DFT results

V3Pt in Pm-3m, (221) surface
functional: DFT (PBE)
surface energy γ: 2.39 J/m^2